wurtzite AlN (space group P63mc), Ti on Al's site next to interstitial H, charge -2, spin 1, about Cs symmetry, nucleus: Al with 4 N at 1.80 to 1.91 Å, 3.15 Å from the atom with the most spin, mean of 2 alike by r²SCAN on HSE06 geometries (remark: the isotropic part lacks core polarization) → ²⁷Al isotropic hyperfine coupling constant 15.4 MHz, ²⁷Al anisotropic hyperfine constant b (A∥ = a + 2b) 0.77 MHz